Computed values

r2SCAN+U+rVV10 shifted to the HSE06 gap run on rhombohedral MoO₂ (space group R3m) finished: long-wavelength refractive index = 3.06, optical dielectric constant = 9.33, RI at 589 nm = 3.53, optical birefringence (λ → ∞) = 1.139, refractive-index anisotropy at 589 nm = 1.694, lowest photon energy with direct absorption coefficient α_dir ≥ 1 μm⁻¹ = 2.23 eV
r²SCAN run on rhombohedral UOF₄ (space group R3m) finished: EFG tensor eigenvalue Vzz for U = 69.8 ×10²¹ V/m², EFG asymmetry parameter η at the U site = 0.64, EFG tensor eigenvalue Vzz for O = 2.30 ×10²¹ V/m², EFG asymmetry parameter η at the O site = 0.38, unsigned quadrupole coupling constant (QCC) of O = 1.43 MHz, highest O NQR frequency = 0.417 MHz
r²SCAN run on MgZn2Ga2 (space group I4/mmm) finished: hyperbolic window width = 0.43 eV, average interband ε₂ between 800 and 2500 nm = 22
r2SCAN+rVV10 run on tetragonal TlHCl₂ (space group I4/mcm) finished: EFG tensor eigenvalue Vzz for Tl = 1.13 ×10²¹ V/m², EFG asymmetry parameter η at the Tl site = 0.00, EFG tensor eigenvalue Vzz for H = 0.57 ×10²¹ V/m², EFG asymmetry parameter η at the H site = 0.03, unsigned quadrupole coupling constant (QCC) of H = 0.040 MHz, highest H NQR frequency = 0.030 MHz
r²SCAN run on hexagonal TiRh₃ (space group P6₃/mmc) finished: interband part of Im ε(ω) at a photon energy of 3 eV = 34, interband part of Im ε(ω) at a photon energy of 5 eV = 7.5
r²SCAN run on monoclinic TmMoO₄F (space group P2₁/c) finished: conduction-band density-of-states effective mass = 6.6 m₀, effective conduction band density of states (300 K) = 4.2e+20 per cm³, CB1–CB2 separation = 0.00 eV, mh* = 3.2 m₀, hole density-of-states effective mass = 4.2 m₀, NV (300 K) = 2.2e+20 per cm³
r2SCAN+rVV10 run on rhombohedral Bi₆AtO₁₂ (space group R3̄) finished: total spin mag. moment incl. SO coupling = 0.98 μB per formula unit
r²SCAN run on cubic HfCo₄In (space group F4̄3m) finished: 450 nm reflectance = 55 %, 550 nm reflectance = 59 %, 633 nm reflectance = 62 %, 650 nm reflectance = 61 %
r²SCAN run on cubic NbFeIrGa (space group F4̄3m) finished: reflectance dip wavelength = 510 nm, dip reflectivity R_dip = 48 %
r²SCAN run on NdAuIn (space group P-62m) finished: perceptual lightness L* = 78, CIELAB red-green coordinate a* = 5, color parameter b* = 1, C* = 5
r2SCAN+rVV10 run on orthorhombic Ca₃InBi₂N (space group Immm) finished: volume per atom = 25.4 Å³ per atom
r2SCAN+rVV10 run on monoclinic CrAsTe₄ (space group P2/m) finished: largest on-site spin moment (sphere-integrated) = 2.98 μ_B
r²SCAN run on tetragonal Ca₄ZnGa (space group P4/mmm) finished: volume per atom = 30.2 Å³ per atom
r²SCAN run on Nb3C2 (space group R-3c) finished: optical dielectric constant (real part, 633 nm) = 3.5, ε2 at 633 nm = 29
r²SCAN run on triclinic Na₆U₂Mo₄O₂₁ (space group P1̄) finished: number of electrons in occupied 2p states per O atom = 4.7, centre of gravity of the occupied O 2p states with respect to the top of the valence band = -2.13 eV
r²SCAN run on rhombohedral SrMg₂Zn₂Si₂ (space group R3̄m) finished: volume per atom = 19.9 Å³ per atom
HSE run on Rb2WBr2Cl4 (space group I4/mmm) finished: magnitude of the largest W magnetic moment within atomic spheres = 1.21 μ_B
r2SCAN+rVV10 run on monoclinic C₈H₇N₃OS (space group P2₁/c) finished: ΔE_hull = 241 meV/atom, E_coh per atom = 4.99 eV/atom, D_calc = 1.63 g/cc
r²SCAN run on orthorhombic YCu₂ZnGa (space group Imm2) finished: number of electrons in occupied 4d states per Y atom = 2.2, centre of gravity of the occupied Y 4d states with respect to the Fermi energy = -2.26 eV, number of electrons in occupied 3d states per Cu atom = 9.7, centre of gravity of the occupied Cu 3d states with respect to the Fermi energy = -3.16 eV, number of electrons in occupied 3d states per Zn atom = 9.9, centre of gravity of the occupied Zn 3d states with respect to the Fermi energy = -7.40 eV
r²SCAN run on tetragonal Ca₂Rh₄GeP₃ (space group P4̄m2) finished: average net Bader charge per Ca atom = 1.41 e, average net Bader charge per Rh atom = -0.47 e, average net Bader charge per Ge atom = 0.31 e, average net Bader charge per P atom = -0.41 e
r2SCAN+rVV10 run on monoclinic Tl₄CeSe₄ (space group C2/m) finished: effective mass of electrons = 47.00 m₀
HSE run on α-AgI₃O₈ finished: calculated band-gap energy = 3.73 eV
r2SCAN+rVV10 run on orthorhombic K₂NaCaCl₅ (space group Cmc2₁) finished: mean K Bader volume = 21.3 Å³, mean Na Bader volume = 9.4 Å³, mean Ca Bader volume = 13.2 Å³, mean Cl Bader volume = 35.8 Å³
r2SCAN+rVV10 shifted to the HSE06 gap run on monoclinic Rb₄HI₂Cl (space group P2/m) finished: long-wavelength refractive index = 1.66, optical dielectric constant = 2.74, RI at 589 nm = 1.69, optical birefringence (λ → ∞) = 0.013, refractive-index anisotropy at 589 nm = 0.015, Abbe number Vd = 27
r²SCAN run on Sr2Cr2OSe2F2 (space group I4/mmm) finished: mean Cr spin moment together with the spin it induces in its surroundings = 4 μ_B
r²SCAN run on tetragonal Ta₃Zn (space group P4/mmm) finished: volume per atom = 17.0 Å³ per atom
r²SCAN run on monoclinic Ba₂Y₃Sn₄ (space group P2₁/c) finished: volume per atom = 32.7 Å³ per atom
r2SCAN+U run on monoclinic Ce₄CI₂Br₃ (space group C2/m) finished: E_f = -1.57 eV/atom
r2SCAN + spin-orbit coupling run on tetragonal Mn₂HfSe₄ (space group P4₁22) finished: orbital moment of Hf for c-axis magnetisation = -0.003 μ_B, Hf orbital magnetic moment (spin quantization axis along a) = -0.003 μ_B
r²SCAN run on tetragonal Ti₈PdAu₃ (space group P4/mmm) finished: free-carrier plasma frequency = 3.51 eV, root-mean-square Fermi velocity = 3.79 ×10⁵ m/s, bulk resistivity × electron mean free path = 17.1 ×10⁻¹⁶ Ω m², min. plasma freq. = 2.78 eV, max. plasma freq. = 3.81 eV, product of bulk resistivity and mean free path (ρ0λ) along the optimal axis = 14.3 ×10⁻¹⁶ Ω m²
r²SCAN run on tetragonal La₂PdAu₄Ga₃ (space group P4̄m2) finished: volume per atom = 20.9 Å³ per atom
r²SCAN run on triclinic Cu₈ZnAl₂ (space group P1̄) finished: number of electrons in occupied 3d states per Cu atom = 9.8, centre of gravity of the occupied Cu 3d states with respect to the Fermi energy = -3.43 eV, number of electrons in occupied 3d states per Zn atom = 10, centre of gravity of the occupied Zn 3d states with respect to the Fermi energy = -7.85 eV, number of electrons in occupied 3p states per Al atom = 2.9, centre of gravity of the occupied Al 3p states with respect to the Fermi energy = -4.10 eV